Calculations on thermal ALD of Pt on Pt(111) from Pt(acac)2, then O2, then H2 (doses: 10 Pa for 2 s then 100 Pa for 10 s then 100 Pa for 10 s, with 5 s purges, acac: acetylacetonate) with a mean-field microkinetic model on optB88-vdW//rev-vdW-DF2 (worse than guessing on published processes) (remark: this model missed its lab check; the model has no sink for the precursor's carbon, so any that stays limits growth; unlimited, CVD-like growth from an endless supply of gas, with solid C favoured) yield a net growth per cycle of platinum at a deposition temperature of 400 °C of 3.7 atoms/nm².